Compound, Case, Theory, Remark, Bader charge of Kr [e], Largest displacement of an atom of the glass [Å], Strain energy of the glass [eV]
amorphous phase of SiO2, "one Kr atom, lowest-energy interstitial site of one cell, centre 3.54 Å from the nearest pristine host atom, shortest contact with the host Kr···O 3.55 Å, static configuration", r²SCAN+rVV10, a learned potential made the glass, 0.01, 0.01, 0.00